[DFT-r2SCAN] VFeIrPt (Pmmm): EFG Vzz (Ir) = -9.05 ×10²¹ V/m², EFG asymmetry parameter η at the Ir site = 0.97, abs(CQ) for Ir = 178 MHz, highest ν_NQR(Ir) = 102 MHz, EFG Vzz (Pt) = 12.9 ×10²¹ V/m², EFG asymmetry parameter η at the Pt site = 0.05